Cu4Au8Ba in C2/m, No. 12, point defect V_Au^0 (14-fold site), 26-atom host supercell, chemical potentials taken from the elemental phases; HSE06 (remark: doubtful: it includes the strain energy of another functional's geometry); defect formation enthalpy ΔHf 0.50 eV
Ge11SiC4 in Pm, No. 6, point defect Si_i^0, 48-atom host supercell, chemical potentials taken from the elemental phases; PBEsol (remark: doubtful); defect formation enthalpy ΔHf 2.55 eV
Al2Ga2NP3 in P1, No. 1, point defect V_Al^0 (next to 2 N), 32-atom host supercell, chemical potentials taken from the elemental phases; vdW-DF-C09 (remark: doubtful: it includes the strain energy of another functional's geometry); defect formation enthalpy ΔHf 4.14 eV
SnZrS3Se in Imm2, No. 44, point defect V_Se^0, 24-atom host supercell, chemical potentials taken from the elemental phases; PBEsol; defect formation enthalpy ΔHf 1.53 eV
KSO4 in P-1, neutral K vacancy, 24-atom cell, from the pure elements; SCAN+rVV10; defect formation enthalpy ΔHf 6.24 eV
Zn3MgCa2 in R-3m, No. 166, point defect Zn_i^0, 24-atom host supercell, chemical potentials taken from the elemental phases; HSE06 (remark: doubtful: it includes the strain energy of another functional's geometry); defect formation enthalpy ΔHf 0.34 eV
Cu2K3RbAs2 in Pm, No. 6, point defect V_Rb^0, 32-atom host supercell, chemical potentials taken from the elemental phases; PET-OMat-S (machine-learned potential); defect formation enthalpy ΔHf 0.59 eV
ZnCdO2 in P-4m2, No. 115, point defect V_O^0 (next to 4 Cd), 32-atom host supercell, chemical potentials taken from the elemental phases; SevenNet-l3i5 (machine-learned potential); defect formation enthalpy ΔHf 2.51 eV
AsNbO4 in P-1, No. 2, point defect Nb_As^0, 36-atom host supercell, chemical potentials taken from the elemental phases; HSE06+D3(BJ) (remark: doubtful: it includes the strain energy of another functional's geometry); defect formation enthalpy ΔHf -0.61 eV
Cu3YP2 in P-1, No. 2, point defect V_Y^0, 24-atom host supercell, chemical potentials taken from the elemental phases; PET-OMat-S (machine-learned potential); defect formation enthalpy ΔHf 3.08 eV
Ga8Te3SeS4 in P1, neutral S-on-Te antisite (site 3 of 3), 32-atom cell, from the pure elements; r2SCAN+D3(BJ) (remark: doubtful: it includes the strain energy of another functional's geometry); defect formation enthalpy ΔHf -0.60 eV
W6PCl17 in Imm2, neutral Cl vacancy (site 2 of 8), 24-atom cell, from the pure elements; SevenNet-l3i5 (machine-learned potential) (remark: doubtful: it includes the strain energy of another functional's geometry); defect formation enthalpy ΔHf 1.94 eV
Hf7TiC8 in P4/mmm, neutral C vacancy (site 2 of 4), 32-atom cell, from the pure elements; MACE-MPA-0 (machine-learned potential); defect formation enthalpy ΔHf 1.56 eV
InSb5Se4Te5, point defect Sb_Se^0 (site 1 of 4) in a sheet, 30-atom host supercell, chemical potentials taken from the elemental phases; r²SCAN; defect formation enthalpy ΔHf 1.06 eV
PbCaSr2S4 in P2/m, No. 10, point defect Pb_Ca^0, 32-atom host supercell, chemical potentials taken from the elemental phases; PET-MAD-S 1.6 (machine-learned potential); defect formation enthalpy ΔHf 3.53 eV
CuC4N2H4Cl2, point defect V_Cl^0 in a sheet, 26-atom host supercell, chemical potentials taken from the elemental phases; WC (remark: doubtful: it includes the strain energy of another functional's geometry); defect formation enthalpy ΔHf 0.93 eV